GeTiN2O (P21) by HSEsol -> theoretical energy gap 3.88 eV
SrPd5 (P6/mmm), neutral Pd vacancy (6-fold site), 36-atom cell, Pd-rich by MACE-MPA-0 (machine-learned potential) -> formation energy E_f 0.75 eV
(100) ordered InP0.6Sb0.4 surface (I-4m2), film thickness 4.3 Å by PBE+D3 (remark: doubtful: it includes the strain energy of another functional's geometry) -> surface energy per unit area 0.55 J m⁻²
NiPO3 (C2/m), neutral H interstitial, 30-atom supercell by DFT (LDA) (remark: not the ground state) -> theoretical energy of the lowest unoccupied state relative to the highest occupied state 0.000 eV
Co3Al8 (C2/m), neutral vacant Al site (site 4 of 4), 33-atom supercell by DFT (LDA) -> mean density of states in a window of roughly ±0.4 eV centred on EF 0.391 states/eV per atom
(001) fcc Cd surface, film thickness 6.8 Å by DFT-PBE -> surface energy per unit area 0.49 J m⁻²; vs measured: Cd (phase not stated): mean surface energy 0.67 J/m² (573 K)
(100) KNa2AsO4 surface (I-42m), film thickness 8.6 Å by r2SCAN+D3(BJ)-ATM -> ionization energy 6.55 eV
(100) SrAu2As2 surface (P4/nmm), film thickness 6.8 Å by DFT-PBE -> mean density of states in a window of roughly ±0.2 eV centred on EF 0.348 states/eV per atom
SiC (C2/m) by DFT-PBEsol (remark: doubtful: the gap is so narrow that the bands may be crossed or inverted) -> theoretical min. direct gap 0.975 eV; vs measured: SiC (cubic, F-43m): smallest direct gap 6.0 eV (300 K)
TiTaCN (R3m), S replacing N, 1/7 substitution by MACE-MPA-0 (machine-learned potential) -> substitutional energy 1.75 eV
(010) Ga2AlAs3 surface (Imm2), film thickness 18.1 Å by PBE+D3(BJ) -> electron affinity χ 4.17 eV
(100) Te5Se surface (P2), film thickness 11.6 Å by rSCAN (remark: doubtful: it includes the strain energy of another functional's geometry) -> surface energy per unit area 0.42 J m⁻²
(100) InGa2Sb3 surface (Imm2), film thickness 4.4 Å by DFT-PBE (remark: doubtful: it includes the strain energy of another functional's geometry) -> surface energy per unit area 0.35 J m⁻²
CaCdSn2O6 (R3) by PBEsol+D3 -> formation energy -2.00 eV per atom
SnGe2O6 (C2), neutral O vacancy (site 3 of 3), 36-atom cell, from the pure elements by PBE+D3 (remark: doubtful: it includes the strain energy of another functional's geometry) -> formation energy E_f 2.92 eV
WP (P-6m2) by PW91 -> mean density of states in a window of roughly ±0.4 eV centred on EF 0.379 states/eV per atom